According to RPBE, Ni substituting for Cu at the Σ5 (310)[001] symmetric tilt grain boundary in θ-CuAl2 (segregant areal density 1.1 nm^-2) (remark: not checked against measurements; may include another fault beside the boundary) has a segregation energy relative to the equivalent site in bulk CuAl2 (negative if bound), most stable site of -0.05 eV.